Q: What does PET-OMat-S+D3(BJ) (machine-learned potential) give for ordered In0.2Ga0.2Al0.6Sb(010) surface (Cm, no. 8) (4.4 Å slab)?
A: The surface energy σ is 0.6 J/m².

Task: estimate the HSE06 result for a neutral aluminum monovacancy (site 2 of 3) in Zr2CoAl8 (P4/mmm, no. 123) (33-atom simulation cell, with respect to the elemental phases) (remark: doubtful: it includes the strain energy of another functional's geometry).
Answer: E_f 1.6 eV

Q: What does HISS give for a neutral barium monovacancy in Ba2ZrMoO6 (I4/mmm, no. 139) (30-site supercell)?
A: The total magnetization of the cell is 4 μB and the maximum spin magnetic moment on a single atom is 1.260 μB.

Q: What does PET-MAD-S 1.6 (machine-learned potential) give for substitutional gold on the magnesium site (4-fold site) in ordered Mg2.5Zn0.5Ga (P6_3/mmc, no. 194) (1-in-30 replacement)?
A: The substitution energy E_sub is -0.9 eV.

Q: What does r2SCAN+rVV10 give for the (0001) surface of Sc4Co2Cu (R-3m) (7.0 Å film)?
A: The surface energy σ is 1.3 J/m².

Task: estimate the r2SCAN result for ordered Mg0.5Cd0.5Se (P-4m2, no. 115).
Answer: a-axis length 4.279 Å and cell length c 6.011 Å

Task: estimate the PBEsol result for MgNi6Ga8 (R-3, no. 148).
Answer: elastic modulus C33 305.3 GPa, elastic modulus C44 60.56 GPa, Poisson's ratio ν_H in the Hill approximation 0.282, polycrystalline P-wave velocity 5.443 km/s, transverse elastic wave velocity in the polycrystal 3.000 km/s and elastic Debye temperature θ_D 415.7 K

Task: estimate the r2SCAN+D3(BJ) result for PdF5 (C2/c, no. 15).
Answer: a-axis length 9.259 Å, lattice parameter b 4.825 Å and cell length c 7.029 Å

Task: estimate the HSE06 result for a neutral silicon-on-tellurium antisite defect in a sheet of YSiTe3 (40-site supercell).
Answer: electron affinity 4.7 eV

Q: What does PBEsol give for substitutional manganese on the silver site (4-fold site) in Ag6SiSO8 (I4_1/amd, no. 141) (1-in-12 replacement) (remark: doubtful: the moment doesn't fit the electron count, so bands are partly filled on this k-mesh)?
A: The total magnetization of the cell is 4.966 μB and the maximum spin magnetic moment on a single atom is 4.205 μB.

Q: What does PBEsol give for ordered Ta1.5Nb1.5Pt (R32, no. 155) (remark: without LO-TO splitting)?
A: The highest optical phonon frequency at Γ is 264 cm-1.

Task: estimate the HSE06 result for a (001) slab of Fe2Ir5Ni2 (ca. 11 Å thick, in the ordered crystal's own setting, outermost Fe sites occupied by Ru).
Answer: calculated E_gap 0.0 eV